Within r2SCAN ΔSCF on HSE06 geometries, a Si atom (bonded to 4 O at 1.60 to 1.64 Å; 6.0 Å from the defect's centre; 3.5 Å into the amorphous SiO2 from the interface) at interstitial H (charge +1; 0.1 Å into the amorphous SiO2 from the interface) in a stack of nitrided SiO2/4H-SiC(11-20) (remark: atoms' shifts narrowly missed their lab check; one small model of the interface; the frozen core made Si's shifts 12% too large in test molecules) is found to have a core-level Si 2p binding-energy shift (relative to the same atom without the defect) of 0.37 eV.
A Si atom (bonded to 4 O at 1.61 to 1.62 Å; bonded to the added O; 3.4 Å into the amorphous SiO2 from the interface) at interstitial O (charge -1; spin moment 1 μB; 4.1 Å into the amorphous SiO2 from the interface) in a stack of SiO2/Si(001) (biaxial strain: 1.5%, compressive) was studied in PBEsol ΔSCF on HSE06 geometries (remark: atoms' shifts narrowly missed their lab check; one small model of the interface; the mean of any spin-split line; includes a wider rearrangement of the stack; atoms move off their sites; a lower structure may be missing; the frozen core made Si's shifts 12% too large in test molecules; includes this model's interface dipole; not converged with the cell's size), where its core-level Si 2p binding-energy shift (relative to the mean line inside the Si without the defect) equals 3.21 eV.
A Si atom (bonded to 4 N at 1.68 to 1.88 Å; 2.4 Å from the defect's centre; 4.4 Å into the amorphous Si3N4 from the interface at the N face (000-1) of Al0.25Ga0.75N) at an N vacancy (charge +3; 5.3 Å into the amorphous Si3N4 from the interface at the N face (000-1) of Al0.25Ga0.75N) in a stack of Si3N4/Al0.25Ga0.75N stack with interfaces on the polar Al0.25Ga0.75N faces was studied in r2SCAN ΔSCF on HSE06 geometries (remark: atoms' shifts narrowly missed their lab check; one small model of the interface; includes a wider rearrangement of the stack; atoms move off their sites; the frozen core made Si's shifts 12% too large in test molecules), where its core-level Si 2p binding-energy shift (relative to the same atom without the defect) equals 1.12 eV.
A Si atom (bonded to 1 O at 1.62 Å and 3 N at 1.72 to 1.79 Å; bonded to the added O; 3.1 Å into the amorphous Si3N4 from the interface) at interstitial O (charge 0; 2.4 Å into the amorphous Si3N4 from the interface) in a stack of SiO2 on Si3N4 was studied in PBEsol ΔSCF on HSE06 geometries (remark: atoms' shifts narrowly missed their lab check; one small model of the interface; atoms move off their sites; the frozen core made Si's shifts 12% too large in test molecules), where its core-level Si 2p binding-energy shift (relative to the same atom without the defect) equals 0.24 eV, its initial-state part of the Si 2p shift (relative to the same atom without the defect) equals 0.13 eV and its final-state (screening) part of the Si 2p shift (relative to the same atom without the defect) equals 0.11 eV.
Within HSE06 ΔSCF, a Si atom (bonded to 3 O at 1.61 to 1.72 Å; 1.4 Å from the defect's centre; 6.5 Å into the amorphous SiO2 from the other interface) at an O vacancy (charge 0; 5.9 Å into the amorphous SiO2 from the interface) in a stack of a-Al2O3/a-SiO2 stack (remark: atoms' shifts narrowly missed their lab check; one small model of the interface; the frozen core made Si's shifts 12% too large in test molecules) is found to have a core-level Si 2p binding-energy shift (relative to the mean line inside the amorphous SiO2 without the defect) of -0.48 eV.
Within HSE06 ΔSCF, a Si atom (bonded to 4 O at 1.61 to 1.62 Å; 2.6 Å from the defect's centre; 2.7 Å into the amorphous SiO2 from the Si/SiO2 interface at the channel's lower face) at an O vacancy (charge 0; 2.5 Å into the amorphous SiO2 from the Si/SiO2 interface at the channel's lower face) in a stack of film of HfO2 on SiO2-covered Si(001) (remark: atoms' shifts narrowly missed their lab check; one small model of the interface; atoms move off their sites; the frozen core made Si's shifts 12% too large in test molecules) is found to have a core-level Si 2p binding-energy shift (relative to the same atom without the defect) of -0.38 eV.
Within PBEsol ΔSCF on r2SCAN geometries, the (Se_{Si}–Au_{Si}) defect complex in diamond cubic Si (space group #227) (charge -1, atom: Si with 3 Si at 2.32 to 2.33 Å and 1 Au at 2.34 Å, 2.3 Å from the defect) (remark: such values missed their lab check; one k-point can split like atoms by about 0.3 eV; the frozen core may make Si's shifts 10 to 20% too large) is found to have a core-level Si 2p binding-energy shift (relative to the perfect crystal) of -0.96 eV.
Within r2SCAN ΔSCF on HSE06 geometries, a Si atom (bonded to 1 P at 2.20 Å and 3 Si at 2.37 to 2.42 Å; bonded to the added P; 1.6 Å into the Si from the interface) at a Si dangling bond (backed by two Si and one O) with P in place of the Si (charge -2; 0.4 Å into the Si from the interface) in a stack of HfO2/Si(001) (remark: atoms' shifts narrowly missed their lab check; one small model of the interface; includes a wider rearrangement of the stack; the frozen core made Si's shifts 12% too large in test molecules) is found to have a core-level Si 2p binding-energy shift (relative to the mean line inside the Si without the defect) of -0.27 eV.
Within PBEsol ΔSCF on r2SCAN geometries, a Si atom (bonded to 3 O at 1.61 to 1.71 Å and 1 Si at 2.46 Å; 1.5 Å from the defect's centre; 3.0 Å into the amorphous SiO2 from the electrode's outer plane) at an O vacancy (3.9 Å into the amorphous SiO2 from the electrode's outer plane) in a stack of amorphous SiO2 capacitor with TiN(001) electrodes and 1.7 excess O atoms per nm² (remark: atoms' shifts narrowly missed their lab check; one small model of the interface; the frozen core made Si's shifts 12% too large in test molecules) is found to have a core-level Si 2p binding-energy shift (relative to the same atom without the defect) of -0.66 eV, an initial-state part of the Si 2p shift (relative to the same atom without the defect) of -0.12 eV and a final-state (screening) part of the Si 2p shift (relative to the same atom without the defect) of -0.54 eV.
A Si atom (bonded to 4 O at 1.56 to 1.69 Å; 2.9 Å from the defect's centre; 1.0 Å into the amorphous SiO2 from the interface) at an O vacancy with added Cl (charge +1; 0.1 Å into the amorphous SiO2 from the interface) in a stack of orthorhombic Hf0.5Zr0.5O2(100) on amorphous SiO2 was studied in HSE06 ΔSCF (remark: atoms' shifts narrowly missed their lab check; one small model of the interface; the alloy is an ordered stand-in; the frozen core made Si's shifts 12% too large in test molecules), where its core-level Si 2p binding-energy shift (relative to the mean line inside the amorphous SiO2 without the defect) equals 0.45 eV.
S on C's site next to interstitial N in 4H-SiC (space group P63mc) (4H polytype, charge -1, on the C site with 4 Si at 1.88 to 1.90 Å, atom: Si with 1 N at 1.76 Å, 3 C at 1.89 to 1.96 Å and 1 S at 2.27 Å, 1.8 Å from the defect) was studied in r2SCAN ΔSCF (remark: such values missed their lab check; the frozen core may make Si's shifts 10 to 20% too large), where its core-level Si 2p binding-energy shift (relative to the same site in the perfect crystal) equals -0.38 eV, its core-level Si 2p binding-energy shift (relative to the mean over Si's sites in the perfect crystal) equals -0.40 eV, its initial-state part of the Si 2p shift (relative to the same site in the perfect crystal) equals -0.30 eV and its final-state (screening) part of the Si 2p shift (relative to the same site in the perfect crystal) equals -0.08 eV.
Within r2SCAN ΔSCF on HSE06 geometries, a Si atom (bonded to 3 O at 1.62 to 1.65 Å and 1 Si at 2.42 Å; 1.6 Å from the defect's centre; 2.6 Å into the amorphous SiO2 from the Si/SiO2 interface at the channel's lower face) at an O vacancy (charge 0; 2.3 Å into the amorphous SiO2 from the SiO2/Hf0.5Zr0.5O2 interface nearest the channel's lower face) in a stack of Hf0.5Zr0.5O2/SiO2 on Si(001) (remark: atoms' shifts narrowly missed their lab check; one small model of the interface; includes a wider rearrangement of the stack; the frozen core made Si's shifts 12% too large in test molecules) is found to have a core-level Si 2p binding-energy shift (relative to the same atom without the defect) of -0.98 eV.
Within PBEsol ΔSCF on HSE06 geometries, a Si atom (bonded to 3 O at 1.65 to 1.67 Å and 1 Si at 2.44 Å; 1.3 Å from the defect's centre; 5.7 Å into the amorphous SiO2 from the interface) at an O vacancy (charge 0; 5.5 Å into the amorphous SiO2 from the interface) in a stack of SiO2 layer on the (1-100) surface of GaN (remark: atoms' shifts narrowly missed their lab check; one small model of the interface; the frozen core made Si's shifts 12% too large in test molecules) is found to have a core-level Si 2p binding-energy shift (relative to the same atom without the defect) of -0.47 eV, an initial-state part of the Si 2p shift (relative to the same atom without the defect) of -0.01 eV and a final-state (screening) part of the Si 2p shift (relative to the same atom without the defect) of -0.46 eV.
Within PBEsol ΔSCF on HSE06 geometries, a Si atom (bonded to 1 H at 1.49 Å, 1 O at 1.68 Å, 1 Si at 2.34 Å and 1 Ge at 2.42 Å; bonded to the added H; 0.3 Å into the Si0.75Ge0.25 from the Si0.75Ge0.25/SiO2 interface at the channel's upper face) at an O vacancy with added H and OH (charge 0; 0.2 Å into the amorphous SiO2 from the Si0.75Ge0.25/SiO2 interface at the channel's upper face) in a stack of HfO2/SiO2 gate stack on Si0.75Ge0.25(001) biaxially strained to Si (remark: atoms' shifts narrowly missed their lab check; one small model of the interface; the alloy is an ordered stand-in; the frozen core made Si's shifts 12% too large in test molecules) is found to have a core-level Si 2p binding-energy shift (relative to the same atom without the defect) of -0.68 eV, an initial-state part of the Si 2p shift (relative to the same atom without the defect) of -0.48 eV and a final-state (screening) part of the Si 2p shift (relative to the same atom without the defect) of -0.20 eV.
A Si atom (bonded to 4 Si at 2.36 to 2.37 Å; 2.9 Å from the defect's centre; 2.0 Å into the Si from the interface) at interstitial H (charge -1; 1.9 Å into the Si from the interface) in a stack of commensurate Si on Si0.75Ge0.25(001) was studied in PBEsol ΔSCF on HSE06 geometries (remark: atoms' shifts narrowly missed their lab check; one small model of the interface; the frozen core made Si's shifts 12% too large in test molecules), where its core-level Si 2p binding-energy shift (relative to the same atom without the defect) equals -0.24 eV, its initial-state part of the Si 2p shift (relative to the same atom without the defect) equals -0.24 eV and its final-state (screening) part of the Si 2p shift (relative to the same atom without the defect) equals 0.00 eV.
A Si atom (bonded to 2 N at 1.76 to 1.79 Å and 2 Si at 2.32 to 2.52 Å; 1.1 Å from the defect's centre; 2.4 Å into the amorphous Si3N4 from the interface) at an N vacancy (charge -1; 2.2 Å into the amorphous Si3N4 from the interface) in a stack of Si3N4/Si(111) was studied in HSE06 ΔSCF (remark: atoms' shifts narrowly missed their lab check; one small model of the interface; the frozen core made Si's shifts 12% too large in test molecules; includes this model's interface dipole), where its core-level Si 2p binding-energy shift (relative to the mean line inside the Si without the defect) equals 1.20 eV.
A Si atom (bonded to 1 S at 2.13 Å and 3 Si at 2.31 to 2.34 Å; bonded to the added S; 1.3 Å into the Si from the interface) at a Si dangling bond (backed by three Si, a model of the Pb1 centre) with added SH (charge 0; 0.4 Å into the Si from the interface) in a stack of Si4O5N2/Si(001) was studied in r2SCAN ΔSCF on HSE06 geometries (remark: atoms' shifts narrowly missed their lab check; one small model of the interface; the frozen core made Si's shifts 12% too large in test molecules), where its core-level Si 2p binding-energy shift (relative to the same atom without the defect) equals 0.29 eV.
A Si atom (bonded to 1 H at 1.48 Å, 2 N at 1.64 to 1.71 Å and 1 O at 1.77 Å; 2.3 Å from the defect's centre; 3.7 Å into the amorphous Si2N2O from the interface) at an N vacancy (charge +1; 2.7 Å into the amorphous Si2N2O from the interface) in a stack of Si2N2O/Si(001) was studied in r2SCAN ΔSCF on HSE06 geometries (remark: atoms' shifts narrowly missed their lab check; one small model of the interface; atoms move off their sites; the frozen core made Si's shifts 12% too large in test molecules), where its core-level Si 2p binding-energy shift (relative to the same atom without the defect) equals 0.96 eV.
A Si atom (bonded to 4 O at 1.56 to 1.79 Å; 3.5 Å from the defect's centre; 2.9 Å into the amorphous SiO2 from the interface) at an O vacancy (charge +2; 3.4 Å into the amorphous SiO2 from the interface) in a stack of m-phase HfO2(001) on an amorphous SiO2 layer was studied in PBEsol ΔSCF on HSE06 geometries (remark: atoms' shifts narrowly missed their lab check; one small model of the interface; atoms move off their sites; the frozen core made Si's shifts 12% too large in test molecules), where its core-level Si 2p binding-energy shift (relative to the same atom without the defect) equals 0.99 eV, its initial-state part of the Si 2p shift (relative to the same atom without the defect) equals 1.10 eV and its final-state (screening) part of the Si 2p shift (relative to the same atom without the defect) equals -0.11 eV.
Within PBEsol ΔSCF on HSE06 geometries, a Si atom (bonded to 3 Si at 2.34 to 2.35 Å and 1 Ge at 2.41 Å; 2.4 Å from the defect's centre; 7.5 Å into the Si0.75Ge0.25 from the interface) at interstitial H (charge -1; 8.7 Å into the Si0.75Ge0.25 from the interface) in a stack of SiO2 on Si0.75Ge0.25(001) strained to Si (remark: atoms' shifts narrowly missed their lab check; one small model of the interface; the alloy is an ordered stand-in; the frozen core made Si's shifts 12% too large in test molecules) is found to have a core-level Si 2p binding-energy shift (relative to the same atom without the defect) of -0.36 eV, an initial-state part of the Si 2p shift (relative to the same atom without the defect) of -0.35 eV and a final-state (screening) part of the Si 2p shift (relative to the same atom without the defect) of -0.01 eV.
A Si atom (bonded to 4 N at 1.68 to 1.96 Å; 2.4 Å from the defect's centre; 4.9 Å into the amorphous Si3N4 from the interface at the Ga face (0001) of GaN) at an N vacancy (charge +3; 3.7 Å into the amorphous Si3N4 from the interface at the Ga face (0001) of GaN) in a stack of Si3N4 on the polar faces of GaN was studied in PBEsol ΔSCF on HSE06 geometries (remark: atoms' shifts narrowly missed their lab check; one small model of the interface; includes a wider rearrangement of the stack; a bond of the stack has broken; a lower structure may be missing; the frozen core made Si's shifts 12% too large in test molecules), where its core-level Si 2p binding-energy shift (relative to the same atom without the defect) equals 1.24 eV, its initial-state part of the Si 2p shift (relative to the same atom without the defect) equals 1.27 eV and its final-state (screening) part of the Si 2p shift (relative to the same atom without the defect) equals -0.03 eV.
A Si atom (bonded to 1 H at 1.72 Å and 4 Si at 2.33 to 2.53 Å; bonded to the added H; 7.4 Å into the Si from the Si/SiO2 interface at the channel's upper face) at interstitial H (charge -1; 7.4 Å into the Si from the Si/SiO2 interface at the channel's lower face) in a stack of film of ZrO2 on SiO2-covered Si(001) was studied in PBEsol ΔSCF on HSE06 geometries (remark: atoms' shifts narrowly missed their lab check; one small model of the interface; the frozen core made Si's shifts 12% too large in test molecules), where its core-level Si 2p binding-energy shift (relative to the mean line inside the Si without the defect) equals -0.37 eV, its initial-state part of the Si 2p shift (relative to the mean line inside the Si without the defect) equals -0.39 eV and its final-state (screening) part of the Si 2p shift (relative to the mean line inside the Si without the defect) equals 0.02 eV.
The (Si_{Al}–N_{O}) defect complex in rhombohedral LaAlO3 (charge 0, atom: Si with 1 N at 1.79 Å and 5 O at 1.84 to 1.86 Å, part of the defect) was studied in PBEsol ΔSCF on r2SCAN geometries (remark: such values missed their lab check; the frozen core may make Si's shifts 10 to 20% too large), where its core-level Si 2p binding-energy shift (relative to Si on Al's site at charge +1) equals -0.55 eV.
The (Si_{Ga}–In_{Ga}) defect complex in beta-Ga2O3 (space group #12) (charge +1, on the Ga site with 6 O at 1.94 to 2.07 Å and the Ga site with 4 O at 1.84 to 1.87 Å, atom: Si with 4 O at 1.64 to 1.66 Å, part of the defect) was studied in PBEsol ΔSCF on r2SCAN geometries (remark: such values missed their lab check; the frozen core may make Si's shifts 10 to 20% too large), where its core-level Si 2p binding-energy shift (relative to Si on Ga's site at charge +1) equals -0.01 eV.
Within PBEsol ΔSCF on HSE06 geometries, a Si atom (bonded to 2 Si at 2.36 Å and 1 Ge at 2.47 Å; 2.1 Å from the defect's centre; 0.7 Å into the Si from the interface) at a Ge vacancy (charge -1; spin moment 1 μB; 0.7 Å into the Si0.5Ge0.5 from the interface) in a stack of commensurately grown Si0.5Ge0.5 on the (001) surface of silicon (remark: atoms' shifts narrowly missed their lab check; one small model of the interface; the mean of any spin-split line; includes a wider rearrangement of the stack; atoms move off their sites; the frozen core made Si's shifts 12% too large in test molecules; includes this model's interface dipole) is found to have a core-level Si 2p binding-energy shift (relative to the mean line inside the Si0.5Ge0.5 without the defect) of -0.72 eV.
Within PBEsol ΔSCF on r2SCAN geometries, the (Si_{Y}–Hf_{Y}) defect complex in cubic Y2O3 (space group #206) (charge -2, on the Y site with 6 O at 2.25 to 2.33 Å and the Y site with 6 O at 2.28 Å, atom: Si with 2 O at 1.77 to 1.81 Å, part of the defect) (remark: such values missed their lab check; the frozen core may make Si's shifts 10 to 20% too large) is found to have a core-level Si 2p binding-energy shift (relative to Si on Y's site at charge +1) of -3.70 eV.
Within r2SCAN ΔSCF on HSE06 geometries, a Si atom (bonded to 4 C at 1.87 to 1.94 Å; 3.0 Å from the defect's centre; 3.4 Å into the 4H-SiC from the interface at the Si face (0001) of 4H-SiC) at interstitial H (charge +1; 4.6 Å into the 4H-SiC from the interface at the Si face (0001) of 4H-SiC) in a stack of 4H-SiC(0001) with an overlayer of Al2O3 (remark: atoms' shifts narrowly missed their lab check; one small model of the interface; the frozen core made Si's shifts 12% too large in test molecules) is found to have a core-level Si 2p binding-energy shift (relative to the same atom without the defect) of 0.88 eV.
Within HSE06 ΔSCF, a Si atom (bonded to 1 H at 1.65 Å, 2 Si at 2.33 Å and 2 Ge at 2.37 to 2.57 Å; bonded to the added H; 1.0 Å into the Si from the interface) at interstitial H (charge -1; 1.9 Å into the Si from the interface) in a stack of pseudomorphic Ge on Si(001) (remark: atoms' shifts narrowly missed their lab check; one small model of the interface; the frozen core made Si's shifts 12% too large in test molecules) is found to have a core-level Si 2p binding-energy shift (relative to the mean line inside the Si without the defect) of -0.40 eV.
Within r2SCAN ΔSCF on HSE06 geometries, a Si atom (bonded to 1 H at 1.54 Å, 1 O at 1.70 Å and 2 Si at 2.31 to 2.35 Å; bonded to the added H; 0.7 Å into the Si from the interface) at interstitial H (charge -1; 0.9 Å into the Si from the interface) in a stack of Al2O3/Si(001) (remark: atoms' shifts narrowly missed their lab check; one small model of the interface; the frozen core made Si's shifts 12% too large in test molecules) is found to have a core-level Si 2p binding-energy shift (relative to the mean line inside the Si without the defect) of 0.89 eV.
Within HSE06 ΔSCF on r2SCAN geometries, Ca on Zr's site next to Si on Zr's site in monoclinic ZrO2 (space group P21/c) (charge -2, atom: Si with 4 O at 1.62 to 1.70 Å, part of the defect) (remark: such values missed their lab check; the frozen core may make Si's shifts 10 to 20% too large) is found to have a core-level Si 2p binding-energy shift (relative to Si on Zr's site at charge 0) of -0.72 eV.
The point defect Ir_{i} in β-Si3N4 (charge -3, atom: Si with 4 N at 1.81 to 1.91 Å and 1 Ir at 2.40 Å, 2.4 Å from the defect) was studied in PBEsol ΔSCF on r2SCAN geometries (remark: such values missed their lab check; the frozen core may make Si's shifts 10 to 20% too large), where its core-level Si 2p binding-energy shift (relative to the perfect crystal) equals -2.06 eV.
The (Zr_{La}–Si_{La}) defect complex in A-La2O3 (charge +2, atom: Si with 4 O at 1.63 to 1.68 Å, part of the defect) was studied in HSE06 ΔSCF on r2SCAN geometries (remark: such values missed their lab check; the frozen core may make Si's shifts 10 to 20% too large), where its core-level Si 2p binding-energy shift (relative to Si on La's site at charge +1) equals 0.04 eV.